{"compound": "HgI2", "space_group": "P-3m1", "method": "r2SCAN+rVV10, averaged at 300 K", "mean hole effective mass m_h* [m0]": 0.78, "observed": "HgI2 (phase not stated): hole mass 1.025 m_e (in the basal plane, polaron mass, at 5 K or lower, cyclotron resonance)"}
{"compound": "CaZr2TaP4", "space_group": "R-3m", "method": "PBE", "E_f [eV atom⁻¹]": -1.13}
{"compound": "K2YScO4", "space_group": "P2/c", "method": "r2SCAN", "net spin moment [μB/atom]": 0.00}
{"compound": "hexagonal ThPtCd", "space_group": "P-62m", "method": "r2SCAN", "ρ_calc [g cm⁻³]": 12.98, "formation energy with respect to competing phases [meV per atom]": 8, "cohesive energy per atom [eV atom⁻¹]": 5.14, "electronic DOS g(E_F) [per eV per atom]": 0.68}